MACE-MPA-0 (machine-learned potential) predicts that V₂IrCo (R-3m, rhombohedral) (remark: not the ground state) has a highest Γ-point phonon frequency of the simulation cell of 230.5 1/cm.
SevenNet-l3i5 (machine-learned potential) predicts that Nb₂Ni (Cmmm, orthorhombic) (Cmmm ordered phase) (remark: doubtful: it relaxed to a cell whose proportions differ from the given one's by over 8%) has a highest Γ-point phonon frequency of the simulation cell of 220.3 1/cm.
SevenNet-0 (machine-learned potential) gives LiNbIrAl (P4₂22, tetragonal) a highest Γ-point phonon frequency of the simulation cell of 485.4 1/cm and a configurational energy (F-43m ordering taken as zero) of 171.8 meV per atom.
GFN1-xTB (tight binding) gives Al₅PAs₃Sb (C222, orthorhombic) (C2 atomic arrangement with 40% mixed pairs) a highest Γ-point phonon frequency of the simulation cell of 410.6 1/cm.
EAM (force field) gives ZrCo2Al (Pm-3m) a highest Γ-point phonon frequency of the simulation cell of 292.3 1/cm and a configurational energy (Fm-3m ordering taken as zero) of -25.60 meV per atom.
PET-MAD-S 1.6 (machine-learned potential) predicts that Fr₅BrClI₃ (P1, triclinic) (P1 atomic arrangement with 40% mixed pairs) has a highest Γ-point phonon frequency of the simulation cell of 81.79 1/cm and an energy relative to the Cm ordering with 37% unlike pairs of 0.330 meV per atom.
PET-MAD-S 1.6 (machine-learned potential) gives CsTlIn2ICl3 (Cm) a highest Γ-point phonon frequency of the simulation cell of 198.5 1/cm and a configurational energy (Pm ordering taken as zero) of -1.964 meV per atom.
PET-MAD-S 1.6 (machine-learned potential) gives Y₄BiTe₃ (P2/c, monoclinic) a highest Γ-point phonon frequency of the simulation cell of 162.0 1/cm and a configurational energy (I4/mmm ordering taken as zero) of -0.574 meV per atom.
SevenNet-0+D3(BJ) (machine-learned potential) gives Ga₄TeS₃ (C2/m, monoclinic) (P1 atomic arrangement with 50% mixed pairs) a highest Γ-point phonon frequency of the simulation cell of 302.3 1/cm and a configurational energy (Cm ordering taken as zero) of -12.87 meV per atom.
PET-OMat-S (machine-learned potential) gives LaRh₂Si₂ (I4/mmm, tetragonal) (at the lattice parameters of URh₂Si₂) a highest Γ-point phonon frequency of the simulation cell of 411.9 1/cm.
rigid-ion Morse (force field) gives SnSiO₄ (P312, trigonal) (P312 atomic arrangement with 88% mixed pairs) (remark: doubtful) a highest Γ-point phonon frequency of the simulation cell of 1048 1/cm and a configurational energy (P63 ordering taken as zero) of -0.928 meV per atom.
SevenNet-0 (machine-learned potential) predicts that CaTaO₃ (I4/mcm, tetragonal) has a highest Γ-point phonon frequency of the simulation cell of 701.2 1/cm.
EAM (force field) gives CoPtAl2 (R3) a highest Γ-point phonon frequency of the simulation cell of 330.8 1/cm.
GFN1-xTB (tight binding) gives Pb₄SSeTe₂ (C2, monoclinic) a highest Γ-point phonon frequency of the simulation cell of 257.0 1/cm.
PET-MAD-S 1.6 (machine-learned potential) gives Li₂WF₆ (P-31c, trigonal) a highest Γ-point phonon frequency of the simulation cell of 620.9 1/cm and an energy relative to the P-31m ordering with 67% unlike pairs of 47.53 meV per atom.
PET-OMat-S (machine-learned potential) predicts that BaLi₂GeS₄ (P-42₁m, tetragonal) has a highest Γ-point phonon frequency of the simulation cell of 406.6 1/cm and a configurational energy (I-42m ordering taken as zero) of 354.9 meV per atom.
GGA-PBEsol gives CmS₂ (P2₁/m, monoclinic) (+1.6% strain along [001], no Poisson relaxation) a highest Γ-point phonon frequency of the simulation cell of 301.5 1/cm, a largest atomic spin magnetic moment of 6.555 μB, a strain energy per atom of 2.381 meV per atom and a tension-positive uniaxial stress of 2.451 GPa.
PET-OMat-S (machine-learned potential) gives TaWRh4Ni2 (P1) a highest Γ-point phonon frequency of the simulation cell of 267.1 1/cm and a configurational energy (Amm2 ordering taken as zero) of 3.028 meV per atom.
SevenNet-l3i5 (machine-learned potential) predicts that AgInMnTe₂ (I-4m2, tetragonal) has a highest Γ-point phonon frequency of the simulation cell of 142.5 1/cm.
PET-OMat-S (machine-learned potential) gives Cs₂RbTaS₂Se₂ (Cmm2, orthorhombic) a highest Γ-point phonon frequency of the simulation cell of 426.4 1/cm and a configurational energy (Fmm2 ordering taken as zero) of -7.655 meV per atom.
SevenNet-l3i5 (machine-learned potential) gives Co₂FeSi (P4₂/mmc, tetragonal) a highest Γ-point phonon frequency of the simulation cell of 351.9 1/cm and a configurational energy (Fm-3m ordering taken as zero) of 96.89 meV per atom.
PET-MAD-S 1.6 (machine-learned potential) gives Ag₂SbGaTe₄ (Ama2, orthorhombic) a highest Γ-point phonon frequency of the simulation cell of 219.6 1/cm and a configurational energy (Fmm2 ordering taken as zero) of 36.48 meV per atom.
GGA-PBEsol gives In₃AlGa₂P₃Sb₃ (P31c, trigonal) a highest Γ-point phonon frequency of the simulation cell of 405.2 1/cm and an energy relative to the P31m ordering with 67% unlike pairs of 0.010 meV per atom.
MACE-MPA-0 (machine-learned potential) gives VO2 (I41/a) (on the lattice of NbO2) a highest Γ-point phonon frequency of the simulation cell of 688.4 1/cm.
PET-OMat-S (machine-learned potential) gives PdPt₃Si₄ (Cm, monoclinic) a highest Γ-point phonon frequency of the simulation cell of 400.4 1/cm and a configurational energy (Pm ordering taken as zero) of 1.266 meV per atom.
MACE-MPA-0 (machine-learned potential) predicts that MgVF₆ (C2/m, monoclinic) (C2/m atomic arrangement with 56% mixed pairs) has a highest Γ-point phonon frequency of the simulation cell of 732.5 1/cm and an energy relative to the C2/m ordering with 100% unlike pairs of 77.28 meV per atom.
PET-OMat-S (machine-learned potential) predicts that BiSb3Te6 (C2/c) has a highest Γ-point phonon frequency of the simulation cell of 138.9 1/cm and a configurational energy (Imm2 ordering taken as zero) of 5.796 meV per atom.
SevenNet-0+D3(BJ) (machine-learned potential) gives NaCuIn₂Se₄ (Aem2, orthorhombic) a highest Γ-point phonon frequency of the simulation cell of 219.6 1/cm and a configurational energy (I-42m ordering taken as zero) of 33.27 meV per atom.
SevenNet-l3i5 (machine-learned potential) predicts that Cu4S (P-421c) (remark: doubtful) has a highest Γ-point phonon frequency of the simulation cell of 261.8 1/cm.
SevenNet-0 (machine-learned potential) predicts that CaMgAg₃AuIn₂ (R3m, rhombohedral) (R3m atomic arrangement with 50% mixed pairs) has a highest Γ-point phonon frequency of the simulation cell of 208.8 1/cm.
MACE-MPA-0 (machine-learned potential) gives CdPd₅Zn₂ (P4₂/mmc, tetragonal) a highest Γ-point phonon frequency of the simulation cell of 209.2 1/cm and a configurational energy (I4/mmm ordering taken as zero) of -24.01 meV per atom.
PET-OMat-S (machine-learned potential) gives CuC₂N₃ (Pnma, orthorhombic) (remark: doubtful: it relaxed to a cell whose proportions differ from the given one's by over 8%) a highest Γ-point phonon frequency of the simulation cell of 2319 1/cm.